Q: What does PBEsol ΔSCF on r²SCAN geometries give for Sc on Hf's site next to Y on Hf's site in monoclinic HfO2 (space group P21/c) (charge 0, atom: Sc with 7 O at 2.06 to 2.29 Å, part of the defect) (remark: such values missed their lab check, which had only other elements)?
A: The Sc 2p BE shift referenced to the scandium-on-hafnium defect with charge -1 is 0.24 eV.

Task: estimate the r²SCAN ΔSCF result for scandium substituting for aluminum paired with carbon substituting for nitrogen in wurtzite aluminium nitride (space group P6$_3$mc, #186) (charge +3, atom: Sc with 3 N at 2.03 to 2.09 Å and 1 C at 2.38 Å, part of the defect) (remark: such values missed their lab check, which had only other elements; an unsure alignment).
Answer: Sc 2p BE shift referenced to the scandium-on-aluminum defect with charge 0 1.85 eV and initial-state component of the Sc 2p XPS chemical shift, referenced to scandium substituting for aluminum in the 0 charge state 2.16 eV